{"formula": "(2×1)-reconstructed Si(100) carrying one Br on every dimer atom", "case": "etch step Br2(g) → Br (held as an anion, near the surface but with no covalent bond to it) + Br (on its neighbour Si and the site's own Si), with the surface's Si-Si (the named bond) parted (the first reaction of Br2 near the Si-Si back bond of (*Si)2SiBr2; once the site has reacted with 1 Br2), surface area of 1.18 nm² per cell", "xc": "HSE06-D3(BJ)//r²SCAN+rVV10", "remark": "r2SCAN+rVV10 missed its lab check on barriers; another bond may react more easily; includes the strain of a crowded layer; one ligand starts as a bridge to another atom", "intrinsic activation energy (relative to the adsorbed reactant) [eV]": 1.59, "ETS relative to the separated reactants [eV]": 1.24, "energy barrier for the back reaction [eV]": 0.36, "overall energy barrier (largest energy rise from any state to any later state) [eV]": 1.59}